Simulation summary

| Formula | Case | Theory | Result |
|---|---|---|---|
| cluster of 5 Fe atoms on the bare ZrN(100) surface | lowest in energy among the heaped or upright isomers | r²SCAN+rVV10 | min. d(Fe–Fe), intracluster 2.35 Å; shortest interatomic distance to N in the surface 1.93 Å; Bader charge transfer from the cluster to the support (positive when the cluster loses electrons) -0.35 e; total Hirshfeld spin moment of the cluster 14.8 μ_B; adhesion energy relative to the free cluster frozen in its supported geometry (positive = bound) 9.14 eV |
| Ta(110)-supported Fe6 cluster | lowest in energy among the heaped or upright isomers | r²SCAN+rVV10 | min. d(Fe–Fe), intracluster 2.39 Å; shortest interatomic distance to Ta in the surface 2.43 Å; Bader charge transfer from the cluster to the support (positive when the cluster loses electrons) -1.37 e; total Hirshfeld spin moment of the cluster 17.4 μ_B; adhesion energy relative to the free cluster frozen in its supported geometry (positive = bound) 15.41 eV |